When the reaction cyclo[C(CHCH2)CH(O)CHCHCHCH]* + O* → cyclo[C(CHCH)CH(O)CHCHCHCH]* + OH* on Ru(10-15) is calculated with harmonic transition-state theory on rev-vdW-DF2 (remark: this method missed its lab check on barriers), the log10(kf/s⁻¹) at 200 °C, per site at unit coverages is -2.8, the log10(kf/s⁻¹) at 300 °C, per site at unit coverages is -0.1, the log10(kf/s⁻¹) at 400 °C, per site at unit coverages is 1.8 and the log₁₀(k_−1/s⁻¹), reverse step, per site with θ = 1 for each reacting adsorbate, T = 300 °C is 1.1.
We ran harmonic transition-state theory on optB88-vdW//rev-vdW-DF2 on the dissociation of adsorbed SiCH3 into adsorbed CH3 and Si on C-precovered Mo(110) (12.5 C atoms per nm²) (1.12 nm² cell) (remark: the same calculation in rev-vdW-DF2 missed its lab check on clean surfaces' barriers; the surface itself rearranges; the layer rearranges into a lower form than its reference; the layer has a lower arrangement that the search missed; the barrier may be too high, as the path starts above the reactants' lowest state; counts from the reactant's rearranged layer; the top may be too high, as its layer is in a higher form than the reactant's; may include a further rebuilding of the surface; the barrier may be too low, as DFT didn't follow the whole path) and found that its base-10 logarithm of the forward reaction rate constant in s⁻¹ at 200 °C is -6.3, its base-10 logarithm of the forward reaction rate constant in s⁻¹ at 300 °C is -3.0 and its base-10 logarithm of the forward reaction rate constant in s⁻¹ at 400 °C is -0.7.
When the reaction Rh(EtCp)* → Rh(cyclo[C(CHCH3)CHCHCHCH])* + H* on Rh(111) is calculated with harmonic transition-state theory on optB88-vdW//rev-vdW-DF2 (remark: the same calculation in rev-vdW-DF2 missed its lab check on barriers), the base-10 logarithm of the forward reaction rate constant in s⁻¹ at 200 °C is 4.3, the base-10 logarithm of the forward reaction rate constant in s⁻¹ at 300 °C is 5.7, the base-10 logarithm of the forward reaction rate constant in s⁻¹ at 400 °C is 6.8 and the log₁₀(k_−1/s⁻¹), reverse step, per site with θ = 1 for each reacting adsorbate, T = 300 °C is 4.8.
We ran harmonic transition-state theory on r2SCAN+rVV10//rev-vdW-DF2 on the reaction hfac* + CH3OH* → Hhfac* + CH3O* on Ir(111) (Hhfac: hexafluoroacetylacetone (enol), hfac: hexafluoroacetylacetonate) (remark: the same calculation in rev-vdW-DF2 missed its lab check on barriers; a lower minimum lies just before the saddle) and found that its log10(kf/s⁻¹) at 200 °C, per site at unit coverages is 11.0, its log10(kf/s⁻¹) at 300 °C, per site at unit coverages is 11.3 and its log10(kf/s⁻¹) at 400 °C, per site at unit coverages is 11.5.